DFT results

Interstitial C at the Lomer edge dislocation in Si (Fd-3m) (Burgers vector 1/2⟨110⟩, line along ⟨110⟩, glide plane (001), core structure: 5/7 ring, one defect per 15.4 Å of line) was studied in r²SCAN (remark: this method missed its lab check; the crystal between the cell's cores is strongly sheared), where its dislocation binding energy for a Fermi level 0.21 eV above the valence band maximum, positive if attractive equals 1.81 eV and its dislocation binding energy for a Fermi level 0.54 eV above the valence band maximum, positive if attractive equals 1.81 eV.